{"compound": "Ta5VSi4", "space_group": "P4/m, no. 83", "method": "DFT-r2SCAN", "density of states within about 0.2 eV of the Fermi energy [states/eV per atom]": 0.603}
{"compound": "VWB4", "space_group": "Pmma, no. 51", "method": "DFT-r2SCAN", "Debye temperature ΘD from the average sound velocity [K]": 739.5}
{"compound": "GeBr4", "space_group": "C2/c, no. 15", "system": "external pressure of 8 GPa", "method": "SCAN0", "calculated band gap [eV]": 4.56}
{"compound": "In4GaScSb6", "space_group": "Pmm2, no. 25", "method": "Hartree-Fock", "calculated band gap [eV]": 5.75}
{"compound": "Ca2CoZnO6", "space_group": "C2/m, no. 12", "system": "lattice fixed to that of Ca2IrZnO6", "method": "DFT-r2SCAN", "calculated band gap [eV]": 0.00}
{"compound": "Ti6NiAl", "space_group": "Pm-3, no. 200", "system": "biaxially strained by +1% in the (001) plane", "method": "DFT-r2SCAN", "density of states within about 0.2 eV of the Fermi energy [states/eV per atom]": 1.260, "strain energy [meV per atom]": 1.973, "average in-plane normal stress (+ tensile, − compressive) [GPa]": 2.052}
{"compound": "Np", "space_group": "P4/nmm, no. 129", "system": "biaxially strained by +2% in the (001) plane", "experiment": "unstrained Np (β, P4/nmm): band gap 0 eV (metallic, no gap)", "method": "AM05", "calculated band gap [eV]": 0.00}
{"compound": "NbIrSi", "space_group": "Imma, no. 74", "method": "DFT-PBEsol", "calculated band gap [eV]": 0.00}
{"compound": "KNaSrCaI6", "space_group": "R3, no. 146", "system": "+1% [11-20] uniaxial strain", "method": "DFT-PBEsol", "cell parameter a [angstrom]": 8.239, "lattice constant c [angstrom]": 21.53, "ρ [g/cm³]": 3.719, "average nearest-neighbor distance [angstrom]": 3.165, "shortest K–X distance (X in the first shell) [angstrom]": 3.390, "longest K–neighbour distance in the first coordination sphere [angstrom]": 3.584}
{"compound": "MgCN2", "space_group": "R-3m, no. 166", "system": "-2% [0001] uniaxial strain", "method": "DFT-HSE06", "me* [m₀]": 0.87}
{"compound": "AuCu5Sn6", "space_group": "P-3m1, no. 164", "method": "DFT-r2SCAN", "cell parameter a [angstrom]": 4.173, "lattice constant c [angstrom]": 15.40, "ρ [g/cm³]": 8.774, "average nearest-neighbor distance [angstrom]": 2.619}
{"compound": "ilmenite-type ZnSiO3", "system": "+2.4% [0001] uniaxial strain", "experiment": "unstrained ZnSiO3 (ilmenite, R-3): a = 4.746, c = 13.757 Å, density 5.253 g/cm³ (X-ray density, powder X-ray diffraction)", "method": "DFT-HSE06", "cell parameter a [angstrom]": 4.734, "lattice constant c [angstrom]": 14.16, "ρ [g/cm³]": 5.126, "average nearest-neighbor distance [angstrom]": 1.816, "shortest Si–X distance (X in the first shell) [angstrom]": 1.774, "longest Si–neighbour distance in the first coordination sphere [angstrom]": 1.805}